r²SCAN gives Al$_2$Ga$_4$Zn$_3$ (P3m1) a volume of 16.5 Å3/atom.
r2SCAN+U gives YCu3Co4O12 (Im-3) a formation energy from the elements of -1.33 eV per atom.
r²SCAN predicts that NiCo$_4$Cr (P4/mmm) has an elastic modulus c$_{11}$ of 410 GPa, an elastic modulus c$_{12}$ of 79.4 GPa, an elastic modulus c$_{13}$ of 175 GPa, an elastic modulus c$_{33}$ of 272 GPa, an elastic modulus c$_{44}$ of 158 GPa and an elastic modulus c$_{66}$ of 43.1 GPa.
r²SCAN predicts that Hf3CuZn2 (P4/mmm) has a mean imaginary dielectric constant ε₂ due to interband transitions at wavelengths of 800 to 2500 nm of 30.
r²SCAN predicts that wolframite TaInO$_4$ (P2/c) has a ΔE(VB1–VB2) of 0.03 eV.
r²SCAN predicts that Sr2PtCu3Ga4 (P-4m2) has an abs. cross section per particle volume (small sphere in water, 400–700 nm) of 30 μm²/μm³ and an abs. cross section per particle volume (small sphere in water, 700–1350 nm) of 3.8 μm²/μm³.
r2SCAN+rVV10 gives K3Ta2S11 (C2/c) a n(K 3p) per atom summed over filled states of 6.0, a centre of gravity of the occupied K 3p states with respect to the top of the valence band of -13.35 eV, a n(Ta 5d) per atom summed over filled states of 3.7, a n(S 3p) per atom summed over filled states of 4.4 and a centre of gravity of the occupied S 3p states with respect to the top of the valence band of -3.00 eV.
r2SCAN+rVV10 predicts that C$_2$H$_{10}$Co$_2$F$_4$N$_2$O$_6$P$_2$ (C2/c) has an average Bader volume per F atom of 15.6 Å³.